Computed values

bond scission in adsorbed SiH₂OCH(CH₃)₂ yielding SiHOCH(CH₃)₂* + H* on the Si/Ti-terminated (131) plane of the C54 polymorph of TiSi₂ (Miller indices for a < b < c)
functional: r²SCAN+rVV10//rev-vdW-DF2
remark: the same calculation in rev-vdW-DF2 missed its lab check
barrier height from the adsorbed reactant to the transition state: 0.78 eV

a-InGaZnO (In:Ga:Zn = 1:3:6), Zn atom (bonded to 4 O; 2.37 Å from the defect) at interstitial H (charge -1; as a hydroxyl; nearest metals Zn at 2.4 Å, Zn at 2.4 Å, Ga at 2.6 Å, In at 2.7 Å and Ga at 3.0 Å)
functional: LAK on r²SCAN geometries
remark: such values missed their lab check; a learned potential made the glass; metals trap two of the electrons, and in HSE06 such forms are almost never as stable as charge +1; includes a lasting rearrangement of the glass
⁶⁷Zn quadrupolar coupling constant C_Q: 38.7 MHz